Calculated properties

| Crystal | Symmetry | System | lab value | Theory | Remark | Result |
|---|---|---|---|---|---|---|
| MoWTe4 | - | two-dimensional structure, with +0.8% equibiaxial strain applied in the sheet plane | - | DFT (LDA) | - | electron affinity (EA) 4.1 eV |
| tetragonal AlZn2Ni3 | P4/mmm | - | - | DFT-PBE | - | bulk elastic modulus 151 GPa |
| WPb2 | P6222 | (0001) surface, 12.7 Å film | - | optB86b-vdW | doubtful: it includes the strain energy of another functional's geometry | surface formation energy 0.7 J m⁻² |
| monoclinic Ni2Co3Si10 | C2/m | substitutional Al on the Si site (next to 2 Co and 2 Ni), with 3.33% aluminum | - | r2SCAN+rVV10 | - | electronic density of states near the Fermi level (within about 0.4 eV) 0.220 states/eV per atom |
| trigonal AlGa4YN6 | P3m1 | substitutional C on the N site (site 6 of 6), with 16.7% carbon | - | DFT (LDA) | doubtful | cell spin magnetic moment 0.127 μB; maximum atom-resolved spin moment 0.049 μB |
| bcc Fe | Im-3m | - | saturation moment per atom 2.216 μB (near 0 K) | DFT (LDA) | - | net magnetization 2.2 μB/atom |
| Mo2SSe2Te | P3m1 | neutral Te-on-Se antisite (site 1 of 2), 24-atom cell | - | HSE06@PBE | - | calculated largest energy gap near the Fermi level 0.969 eV; calculated occupied-unoccupied gap 0.969 eV |
| trigonal AlGaNAs(11-20) | P3m1 | 3.6 Å thick film | - | DFT-PBEsol | - | electron affinity (EA) 3.3 eV |
| tetragonal ZnCdTe2(110) | I-42d | 8.9 Å thick film | - | PBE+D2 | - | electron affinity (EA) 3.5 eV |
| Al3PAs2 | I-4m2 | (100) surface, 9.9 Å film | - | DFT (r2SCAN) | - | VBM depth below vacuum 5.7 eV |
| AuCu2Bi3 | P-3m1 | Li substituting for Cu (next to 2 Au and 6 Bi), 25% Li | - | DFT (LDA) | - | electronic density of states near the Fermi level (within about 0.4 eV) 0.430 states/eV per atom |
| monoclinic BiSbSeTe2 | C2/m | two-dimensional structure, 1L | - | PBE+D3(BJ) | - | mean NN distance 2.997 Å; vertical distance between the top and bottom atoms 7.220 Å; unit-cell edge length a 4.215 Å; cell length b 7.319 Å |
| rhombohedral GeC(11-20) | R-3m | 4.9 Å thick film | - | HSEsol | - | work function 4.7 eV |
| tetragonal HgCs2F4 | I4/mmm | -1.5% biaxial strain in the (001) plane, indexed on the ordered cell | - | hybrid DFT (HSE06) | - | calculated largest energy gap near the Fermi level 3.575 eV; calculated occupied-unoccupied gap 3.575 eV |
| monoclinic MoW2S5Te | Cm | two-dimensional structure, 1L | - | PBE+D3(BJ) | - | hole eff. mass (directional harmonic avg.) 0.542 m_e |
| B2 ZnTi(110) | - | 11.0 Å thick film | - | DFT-PBE | - | work function 3.7 eV |
| Al2AsN | Cm | Ga substituting for Al (site 3 of 4), 1 in 16 | - | DFT (r2SCAN) | - | electronic density of states near the Fermi level (within about 0.4 eV) 0.037 states/eV per atom |
| triclinic MgSi(010) | P-1 | 17.3 Å thick film | - | RPBE | - | electronic density of states near the Fermi level (within about 0.2 eV) 0.292 states/eV per atom |
| Au2Al | - | (110) film, about 9 Å thick, with Hf for the outermost Al | - | DFT (LDA) | - | work function 4.9 eV |
| rhombohedral GeSb2Se2Te2 | R3m | two-dimensional structure, 1L | - | DFT (LDA) | - | cleavage energy 0.3 J m⁻² |
| GeS | - | two-dimensional structure | - | DFT-PBE | - | VBM depth below vacuum 5.1 eV |
| rhombohedral AlInNSb(11-20) | R3m | 7.9 Å thick film | - | PBE+D3(BJ) | doubtful: it includes the strain energy of another functional's geometry | surface formation energy 0.5 J m⁻² |
| orthorhombic NbTa(010) | Cmmm | 13.9 Å thick film | - | DFT (r2SCAN) | - | surface formation energy 2.4 J m⁻² |
| monoclinic MoWSi4(110) | C2/m | 8.9 Å thick film | - | DFT-PBE | - | surface formation energy 2.2 J m⁻² |